DFT results

| Crystal | System | Functional | Remark | Result |
|---|---|---|---|---|
| nitrogen on the oxygen site near the interface of a-SiO2 on a-InGaZnO4 | 6.5 Å from interface 1 on the amorphous InGaZnO4 side | HISS | one site in one model; includes a wider rearrangement of the stack; an unsure charge correction; the same calculation in HSE06 missed its lab check | (+5/+4) charge transition level above the VBM of amorphous InGaZnO4 2.27 eV |
| SiCl2 adsorbate on delta-Ni2Si(100) indexed with b < a < c, Ni termination, precovered with Si at 13.4 nm⁻² | surface cell area 1.05 nm² | rev-vdW-DF2 | the surface itself rearranges; the layer rearranges into a higher form than its reference, and a lower one may exist | minimum Si(ads)-Si(surf) bond distance 2.34 Å; chlorine–silicon bond length in the adsorbate 2.09 Å |